First-principles data

According to r²SCAN, a neutral Al vacancy in GaAlN2 (space group P4/nmm) (32-atom cell) has a mean outward shift of the defect site's first shell of neighbours of 0.111 Å and a largest shift of a host atom of 0.226 Å.
At the r²SCAN level, a neutral missing Ge atom (site 1 of 6) in tin germanide (Sn4Ge3) (space group P1) (28 atoms/cell) (remark: doubtful: a label or description may not fit the structure that was computed) shows a mean outward shift of the defect site's first shell of neighbours of -0.528 Å.
According to r²SCAN, a neutral missing Cu atom (next to 4 Al, 6 Cu and 2 Ti) in TiCu2Al intermetallic (space group P2/m) (36 atoms/cell) has a mean outward shift of the defect site's first shell of neighbours of 0.005 Å and a largest shift of a host atom of 0.409 Å.
According to r²SCAN, a neutral missing Ti atom in TiNi6Zn intermetallic (space group P4/mmm) (32 atoms/cell) has a mean outward shift of the defect site's first shell of neighbours of -0.058 Å and a largest shift of a host atom of 0.079 Å.
At the r²SCAN level, a neutral Bi-on-Na antisite defect in CsNa2Bi intermetallic (space group R-3m) (32 atoms/cell) shows a mean outward shift of the defect site's first shell of neighbours of -0.056 Å and a largest shift of a host atom of 0.383 Å.
At the r²SCAN level, a neutral missing Ba atom in barium zinc silicide (BaZn2Si2) (space group I4/mmm) (25 atoms/cell) shows a mean outward shift of the defect site's first shell of neighbours of -0.070 Å and a largest shift of a host atom of 0.150 Å.
According to r²SCAN, a neutral missing Ir atom (4-fold site) in SrIr2In2 intermetallic (space group P4/nmm) (30 atoms/cell) has a mean outward shift of the defect site's first shell of neighbours of -0.142 Å and a largest shift of a host atom of 0.193 Å.
At the r²SCAN level, a neutral Y-on-Zn antisite defect in yttrium iron zinc carbide (Y2FeZnC) (space group P4/mmm) (30 atoms/cell) shows a mean outward shift of the defect site's first shell of neighbours of 0.134 Å and a largest shift of a host atom of 0.141 Å.
At the r²SCAN level, a neutral Sc-on-Zn antisite defect in Sc5Pd4Zn intermetallic (space group P4/mmm) (40 atoms/cell) shows a mean outward shift of the defect site's first shell of neighbours of 0.118 Å and a largest shift of a host atom of 0.216 Å.
According to r²SCAN, a neutral missing Mg atom (site 2 of 3) in magnesium nickel oxide (Mg5Ni3O8) (space group R-3m) (32 atoms/cell) has a mean outward shift of the defect site's first shell of neighbours of 0.098 Å and a largest shift of a host atom of 0.117 Å.
At the r2SCAN+D3(BJ) level, a neutral missing Ga atom (next to 1 In and 3 S) in ordered In0.5Ga0.5S0.375Se0.625 (space group P3m1) (48 atoms/cell) shows a mean outward shift of the defect site's first shell of neighbours of -0.497 Å and a largest shift of a host atom of 1.211 Å.
At the PBEsol level, a neutral missing Pd atom in MnFe5Pd2 intermetallic (space group Pmmm) (32 atoms/cell) shows a mean outward shift of the defect site's first shell of neighbours of -0.072 Å and a largest shift of a host atom of 0.178 Å.
At the r²SCAN level, a neutral Zr-on-Mo antisite defect (6-fold site) in zirconium molybdenum nitride (ZrMoN2) (space group P31m) (36 atoms/cell) shows a mean outward shift of the defect site's first shell of neighbours of 0.066 Å and a largest shift of a host atom of 0.078 Å.
According to HSE06, a neutral missing O atom (site 3 of 4) in lithium indium tungsten oxide (LiInW2O8) (space group C2/c) (48 atoms/cell) has a mean outward shift of the defect site's first shell of neighbours of -0.184 Å and a largest shift of a host atom of 0.677 Å.
At the r²SCAN level, a neutral Sr vacancy (15-fold site) in Sr3PtSn3 (space group P-1) (28-atom cell) shows a mean outward shift of the defect site's first shell of neighbours of -0.035 Å and a largest shift of a host atom of 0.742 Å.
According to r²SCAN, a neutral Hf-on-Zr antisite defect in ordered Hf0.5Zr0.5NbN2 (space group P-6m2) (32 atoms/cell) has a mean outward shift of the defect site's first shell of neighbours of -0.021 Å and a largest shift of a host atom of 0.021 Å.